Calculated properties

Crystal	Space group	Method	Incompressibility [GPa]	experiment
CaSi2B2O8	P-1	r2SCAN	169	CaSi2B2O8 (danburite, Pnma): bulk modulus 113.6 GPa (single crystal, isothermal, K' fixed at 4, single-crystal X-ray diffraction)